DFT results

compound; symmetry; case; method; remark; result
GeS2; P42/nmc, no. 137; Cu_Ge, site fraction 1/8; r2SCAN meta-GGA; doubtful: the moment doesn't fit the electron count, so bands are partly filled on this k-mesh; "total spin moment ms of the cell 1.391 μB; maximum local spin moment 0.216 μB"
BeSe; P-3m1, no. 164; As_Se, site fraction 1/18; HSE06+D3(BJ); doubtful; "total spin moment ms of the cell 0.000 μB; maximum local spin moment 0.000 μB"
3R-CuAlO2; -; Cr_Al, site fraction 1/16; vdW-DF2; -; "total spin moment ms of the cell 3 μB; maximum local spin moment 2.768 μB"
SrCuW2O8; P-1, no. 2; Ba_Sr, site fraction 1/4; r2SCAN meta-GGA; -; "total spin moment ms of the cell 4 μB; maximum local spin moment 0.682 μB"
LiRuF6; P312, no. 149; Li_i⁰, calculated in a cell of 24 atoms; HSE06 hybrid DFT; -; total spin moment ms of the cell 8 μB
Bi2Te2S; P-1, no. 2; Te_Bi⁰ (6-fold site), calculated in a cell of 30 atoms; WC; doubtful; "total spin moment ms of the cell 0.006 μB; maximum local spin moment 0.001 μB"
Na2BiSbTe4; P2/m, no. 10; Ti_Sb, site fraction 1/4; r2SCAN meta-GGA; -; "total spin moment ms of the cell 1 μB; maximum local spin moment 0.994 μB"
Bi2Sb2Se3Te3; -; neutral Sb-on-Te antisite (3-fold site) in a sheet, 20-atom cell; TASK; -; "total spin moment ms of the cell 1 μB; maximum local spin moment 0.168 μB"